Task: estimate the PBEsol result for diffusion of the Co vacancy along the coincidence interface of B20 CoSi(001) with N-terminated TiN(111) (matched at 6:15 surface cells, rotated by 0°, TiN strained by 1.5% and -2.4%) (remark: the same calculation in r2SCAN missed its lab check; an idealized interface; not relaxed in its magnetic state; the interface was relaxed in a higher electronic state).
Answer: barrier height for diffusive migration along [100] 2.03 eV and barrier height for diffusive migration along [010] 2.17 eV

Q: What does PBEsol give for the Al-site vacancy at the Al-terminated surface of the CsCl-type RuAl(100) slab (unreconstructed surface, lowest-energy termination) (remark: the same calculation in r2SCAN missed its lab check on pure metals' adatoms; uses lower magnetic states in which it wasn't relaxed)?
A: The migration barrier is 1.42 eV and the diffusion activation energy Q = E_f + Em, stoichiometric crystal at 300 °C is 2.75 eV.

Task: estimate the HSE06 result for Ga migration by the vacancy mechanism in bixbyite In2O3 (Ia-3) (path: the lowest for long-range travel, on In's site, paired with a vacancy of In, charge -3) (remark: not checked against measurements).
Answer: migration barrier 1.93 eV

Task: estimate the PBEsol result for the Hf adatom on the Al-terminated D0_22-Al₃Hf(101) surface (unreconstructed surface, lowest-energy termination) (remark: the same calculation in r2SCAN missed its lab check on pure metals' adatoms; its lowest form is Hf on Al's site plus Al adatom; a lower path may exist).
Answer: hopping barrier across [010] 1.47 eV, Ea of diffusion ⊥ [010], formation energy included, stoichiometric crystal at 300 °C 3.00 eV and E_saddle (⊥ [010], relative to the unreconstructed defect) 0.91 eV